First-principles data

Crystal, System, Theory, Remark, Result
pristine am-Al2O3 surface, "surface O atom (bonded to H and 2 Al; level with the adsorbate-free surface's top heavy atom) beside reacted H2S (split into SH (on Al) and H (on O)), coverage 0.90 per nm²", HSE06 ΔSCF on r²SCAN+rVV10 geometries, "its lab check passed, but had no case like this; one small patch, and a learned potential made the glass; other products may be lower", "core-level O 1s binding energy (from the vacuum level of the adsorbate-free surface, calibrated to one measured line) 538.86 eV; core-level O 1s binding-energy shift (relative to the substrate's own line) 2.04 eV"
reaction RhH(PF3)4* → RhH(PF3)3* + PF3* on Si-terminated MnP-type RhSi(011) (axes b < a < c) precovered with 5.1 I per nm², 1.58 nm² cell, harmonic transition-state theory on RPBE//rev-vdW-DF2, "the layer rearranges into a higher form than its reference, and a lower one may exist; the search may have missed a lower arrangement of the layer; may be too fast, as any rise to the separated fragments isn't counted; the reactant is unbound in this method, so this means little", log10 of the forward rate constant in s⁻¹ (200 °C) -12.8; log10 of the forward rate constant in s⁻¹ (300 °C) -8.3; log10 of the forward rate constant in s⁻¹ (400 °C) -5.2
"Ca–V pair (neutral atoms, isolated)", "lowest electronic state found, classical scattering by the repulsive part of the potential, by centre-of-mass energy", scalar-relativistic CCSD(T), "not checked against measurements; a point of its curve is missing; less sure, as one determinant describes the pair poorly", momentum-transfer cross section (at 100 eV) 3.27 Å²; momentum-transfer cross section (at 300 eV) 1.89 Å²; momentum-transfer cross section (at 1000 eV) 0.968 Å²; momentum-transfer cross section (at 3000 eV) 0.451 Å²
gaseous MnBr(CO)3, name: bromotricarbonylmanganese, r²SCAN-D4//ωB97X-D3(BJ), -, electronic energy of the quintet relative to the singlet 0.90 eV; electronic energy of the triplet relative to the singlet 0.80 eV
"CF4 on the unhydroxylated, clean rutile TiO2(110) slab", "coverage 0.87 per nm², intact", HSE06-D3//r²SCAN+rVV10, not checked against measurements; depends on the slab's thickness, adsorption energy (negative if bound) -0.30 eV
silyl-transfer reaction SiH2Cl2 + SiHCl3 → SiH2ClSiCl3 + HCl in the gas phase, -, ωB97X-D3(BJ), -, Si-Si distance (new bond in the first product) 2.32 Å; Si-Si Mayer bond order (new bond in the first product) 0.91; Hirshfeld charge on the Si at the reaction site in the first product 0.25 e; H-Cl distance (new bond in the second product) 1.28 Å; H-Cl Mayer bond order (new bond in the second product) 0.99
the gas-phase ion-pair formation e⁻ + IrCp(PF3) → IrCp⁺ + PF3⁻ + e⁻, -, PBE0-D3(BJ)//ωB97X-D3(BJ), not checked against measurements; a ground state's spin is unsure, thermochemical threshold energy at 0 K 9.59 eV
unsupported slab model of β-Ga2O3(-201) built from 6 cation layers of the C2/m crystal, "indexed on a 12.2 × 3.0 × 5.8 Å cell, 2×1 cell, with 4 H2O taken up on each face per 45 Å² cell", LDA on r²SCAN+rVV10 geometries, the same calculation in r2SCAN+rVV10 missed its lab check, "surface energy (mean of both faces, relative to the crystal and free H2O at 0 K) -1.05 J/m²; energy change from the bare film (per H2O taken up, negative if favorable) -1.485 eV"